Computed values

At the r2SCAN+rVV10 level, the etch step (*Si)3SiBr + HCl(g) → (*Si)2SiBrCl + *SiH (HCl breaking the Si-Si back bond) on bromine-terminated silicon (111) with one Si-Br bond per top-layer atom (supercell cross-section 1.15 nm²) (remark: not checked against measurements) shows an adsorption energy before reaction (negative if bound) of -0.19 eV and a reaction energy (from the separated reactants to the product) of 2.01 eV.
At the optB86b-vdW on r2SCAN geometries level, Ni on Rh's site in RhSi in Pnma (rich limits set by the pure elements or spontaneous vacancies, ignoring other compounds) (remark: not checked against measurements) shows a solution energy (Rh-rich, Ni from bulk Ni) of 0.66 eV and a solution energy (Si-rich, Ni from bulk Ni) of -0.91 eV.
According to HISS + transition-state theory with a kT/h prefactor, an O vacancy near the HfO2/SiO2/Si0.5Ge0.5(001) interface (Si0.5Ge0.5 strained to Si) (1.1 Å into the amorphous SiO2 from interface 1, the upper (001) face of Si0.5Ge0.5 against SiO2, total charge 0, reaction: Si-Si + H2O → Si-OH + H-Si) (remark: one path at one site in one model; may include a change elsewhere in the stack; not checked against measurements) has a log10 of the zero-point-corrected forward rate per second (at 125 °C) of 8.6, a log10 of the zero-point-corrected forward rate per second (at 400 °C) of 10.6, a log10 of the zero-point-corrected reverse rate per second (at 125 °C) of -27.4 and a log10 of the zero-point-corrected reverse rate per second (at 400 °C) of -10.7.
At the DD-r2SCAN level, a Zr_Y center in cubic yttria in Ia-3, cubic (Y site type: 6 × O at mean 2.28 Å, spin polarization 0 μB at q = +1 and 1 μB at q = 0, metastable minimum used for q = +1) shows a transition level above valence band (+1/0) of 5.79 eV and a transition level below conduction band (+1/0) of 1.03 eV.
At the HSE06 on r2SCAN geometries level, an O atom (bonded to 3 In; 3.33 Å from the defect) at interstitial H (charge -1; as H on metal; nearest metals In at 1.8 Å, In at 2.1 Å, In at 2.8 Å, In at 2.9 Å and In at 3.5 Å) in a-InGaO (In:Ga = 3:1) (remark: such values missed their lab check; a learned potential made the glass; usually not the lowest form at this charge) shows a quadrupole coupling C_Q of ¹⁷O of 5.06 MHz.
At the r2SCAN meta-GGA level, Os migration by the vacancy mechanism in Ru in P63/mmc (on Ru's site, paired with a vacancy of Ru) (remark: this method missed its lab check on differences between solutes) shows an activation energy of diffusion with equilibrium vacancies of 5.49 eV and an activation energy of diffusion at a fixed vacancy concentration of 2.67 eV.
At the r2SCAN+rVV10//rev-vdW-DF2 level, the reaction Al(hfac)(CH3)* → Al(hfac)* + CH3* on Al/Cu-terminated η2-CuAl(001) (axes b < c < a) (hfac: hexafluoroacetylacetonate) (remark: this method puts whole depositions too far uphill) shows a reaction energy (each species adsorbed separately) of 0.86 eV.
According to r2SCAN+rVV10, initially clean InP(110) after adsorption of 8.2 O atoms per nm² (1.47 nm^2 surface supercell) (remark: a rebuilt layer, which a real surface needn't reach) has a mean Bader charge before the modification (surface P bonded to 3 O of the added atoms) of -0.82 e and a mean Bader charge after the modification (surface P bonded to 3 O of the added atoms) of 3.09 e.